First-principles data

1. a-Si₀.₅Mg₀.₂₇Al₀.₂₃O₁.₆₁₅: r2SCAN+rVV10 (remark: a learned potential made the glass) density 2.690 g/cc, Young's modulus of elasticity 93.3 GPa, average number of nearest neighbors per cation 4.28, average bond length d_avg 1.791 Å, formation energy relative to the pure elements -3.02 eV atom⁻¹
2. a-Se₀.₆Ge₀.₄: r2SCAN+rVV10 (remark: a learned potential made the glass) density 4.453 g/cc, Young's modulus of elasticity 22.2 GPa, mean coordination number (MCN) 2.76, formation energy relative to the pure elements -0.180 eV atom⁻¹
3. amorphous As10Ge9Se81: r2SCAN+rVV10 (remark: a learned potential made the glass) density 4.259 g/cc, Young's modulus of elasticity 13.4 GPa, mean coordination number (MCN) 2.27, average bond length d_avg 2.384 Å, formation energy relative to the pure elements -0.0188 eV atom⁻¹
4. amorphous Ge30As11Si10Se49: a learned potential density 4.214 g/cc, number of atoms per unit volume 35.48 atoms/nm³, average CN 2.912
5. a-Hf₀.₈₂Zr₀.₁La₀.₀₈OxNy (N/(N+O) = 0.42): r2SCAN+rVV10 (remark: a learned potential made the glass) density 9.208 g/cc, Young's modulus of elasticity 159 GPa, average number of nearest neighbors per cation 6.02, average bond length d_avg 2.171 Å, formation energy relative to the pure elements -2.85 eV atom⁻¹
6. amorphous Sn40Ga38In22 oxide: r2SCAN+rVV10 (remark: a learned potential made the glass) density 6.237 g/cc, Young's modulus of elasticity 119 GPa, average number of nearest neighbors per cation 5.34, average bond length d_avg 2.031 Å, formation energy relative to the pure elements -1.84 eV atom⁻¹
7. a-Sn₀.₅₇Hf₀.₂₄In₀.₁₁W₀.₀₈O₂.₀₂₅: r2SCAN+rVV10 (remark: a learned potential made the glass) density 7.298 g/cc, Young's modulus of elasticity 120 GPa, average number of nearest neighbors per cation 6.01, average bond length d_avg 2.077 Å, formation energy relative to the pure elements -2.26 eV atom⁻¹
8. glassy Zr25.5La9.4O65.1: r2SCAN+rVV10 (remark: a learned potential made the glass) density 5.693 g/cc, Young's modulus of elasticity 116 GPa, average number of nearest neighbors per cation 6.58, average bond length d_avg 2.244 Å, formation energy relative to the pure elements -3.70 eV atom⁻¹
9. amorphous Hf65Al22Zr13 oxide: r2SCAN+rVV10 (remark: a learned potential made the glass) density 7.777 g/cc, Young's modulus of elasticity 145 GPa, average number of nearest neighbors per cation 5.97, average bond length d_avg 2.051 Å, formation energy relative to the pure elements -3.61 eV atom⁻¹
10. a-As₂₁Ge₃₆S₁₈Te₂₅: r2SCAN+rVV10 (remark: a learned potential made the glass) density 4.736 g/cc, Young's modulus of elasticity 30.0 GPa, mean coordination number (MCN) 2.94, average bond length d_avg 2.513 Å, formation energy relative to the pure elements -0.00622 eV atom⁻¹
11. a-Al₀.₆₃La₀.₃₇OxNy (N/(N+O) = 0.17): r2SCAN+rVV10 (remark: a learned potential made the glass) density 4.564 g/cc, Young's modulus of elasticity 105 GPa, average number of nearest neighbors per cation 5.06, average bond length d_avg 2.148 Å, formation energy relative to the pure elements -3.06 eV atom⁻¹
12. a-La₀.₇₅Al₀.₂₅OxNy (N/(N+O) = 0.47): r2SCAN+rVV10 (remark: a learned potential made the glass) density 5.698 g/cc, Young's modulus of elasticity 78.9 GPa, average number of nearest neighbors per cation 5.36, average bond length d_avg 2.375 Å, formation energy relative to the pure elements -2.50 eV atom⁻¹
13. amorphous Si64Ta36 oxide: a learned potential density 3.914 g/cc, number of atoms per unit volume 63.52 atoms/nm³, coordination number averaged over all cations 4.434
14. amorphous Ge40As26Se34: r2SCAN+rVV10 (remark: a learned potential made the glass) density 4.770 g/cc, Young's modulus of elasticity 35.1 GPa, mean coordination number (MCN) 3.11, average bond length d_avg 2.461 Å, formation energy relative to the pure elements -0.0432 eV atom⁻¹
15. B₂₂Co₆₁Ta₁₇ metallic glass: r2SCAN (remark: a learned potential made the glass) density 10.71 g/cc, mean coordination number (MCN) 11.9, average bond length d_avg 2.463 Å, formation energy relative to the pure elements -0.0653 eV atom⁻¹
16. glassy B28.3Zn8.2Ba6.4O57.1: r2SCAN+rVV10 (remark: a learned potential made the glass) density 3.560 g/cc, Young's modulus of elasticity 48.2 GPa, average number of nearest neighbors per cation 4.22, average bond length d_avg 1.958 Å, formation energy relative to the pure elements -2.53 eV atom⁻¹
17. amorphous Si80Sc20 oxynitride with 11% N: a learned potential density 2.551 g/cc, number of atoms per unit volume 71.86 atoms/nm³, coordination number averaged over all cations 4.256
18. a-Sb₃₉Se₄₀Te₂₁: r2SCAN+rVV10 (remark: a learned potential made the glass) density 5.465 g/cc, Young's modulus of elasticity 20.1 GPa, average bond length d_avg 2.736 Å, formation energy relative to the pure elements -0.126 eV atom⁻¹
19. Co₀.₉Ta₀.₁ metallic glass: r2SCAN (remark: a learned potential made the glass) density 10.18 g/cc, mean coordination number (MCN) 12.5, average bond length d_avg 2.549 Å, formation energy relative to the pure elements 0.0840 eV atom⁻¹
20. a-Ge₅Sb₂₂Te₇₃: r2SCAN+rVV10 (remark: a learned potential made the glass) density 5.798 g/cc, Young's modulus of elasticity 21.2 GPa, mean coordination number (MCN) 2.61, average bond length d_avg 2.861 Å, formation energy relative to the pure elements 0.0370 eV atom⁻¹
21. a-Al₀.₅₈Zr₀.₃₁La₀.₁₁O₁.₆₅₅: r2SCAN+rVV10 (remark: a learned potential made the glass) density 4.427 g/cc, Young's modulus of elasticity 128 GPa, average number of nearest neighbors per cation 5.43, average bond length d_avg 2.030 Å, formation energy relative to the pure elements -3.43 eV atom⁻¹
22. Ti₃₉W₂₉Zr₃₂ metallic glass: r2SCAN (remark: a learned potential made the glass) density 8.937 g/cc, mean coordination number (MCN) 12.5, average bond length d_avg 2.996 Å, formation energy relative to the pure elements 0.180 eV atom⁻¹
23. a-Hf₀.₉₃Pb₀.₀₇O₁.₉₃: r2SCAN+rVV10 (remark: a learned potential made the glass) density 9.443 g/cc, Young's modulus of elasticity 149 GPa, average number of nearest neighbors per cation 6.41, average bond length d_avg 2.138 Å, formation energy relative to the pure elements -3.61 eV atom⁻¹
24. a-As₄₆Ga₉S₃₇.₄Se₇.₇: a learned potential density 3.709 g/cc, number of atoms per unit volume 38.01 atoms/nm³, average CN 2.683